{"compound": "aqueous Si-O scission with HF as the etching species (Si(OSiH3)F2-OSiH3 cluster for SiO2)", "system": "4 additional explicit water molecules, 1 M etchant, associative pathway, not the lowest path found", "method": "PBE0-D3(BJ)/SMD//B3LYP-D4", "remark": "this method missed its lab check", "maximum Gibbs energy rise from the reactants or any minimum to a later transition state at 25 °C [kJ mol⁻¹]": 54.7}